BaLaNbO5 (space group P-1) was studied in r2SCAN meta-GGA, where its formation energy equals -3.33 eV per atom. Within r2SCAN meta-GGA, Co6NiPt (space group Fm-3m) is found to have a lead of parallel spins over the best other order of 134 meV per magnetic atom. Within r²SCAN+rVV10, monoclinic ZrSi$_{2}$S$_{6}$ (space group P2$_{1}$/c) is found to have a volume of 23.2 Å³ per atom. Ba3V2O7 (space group P21/c) was studied in r2SCAN meta-GGA, where its shear modulus equals 23 GPa and its Young's modulus equals 61 GPa.